First-principles data

DFT-r2SCAN run on SiO2 (P212121) finished: hole mass (harmonic mean over directions) = 1.819 m_e
r2SCAN+rVV10 run on GaPdIrFe (F-43m) finished: volume = 13.8 Å³ per atom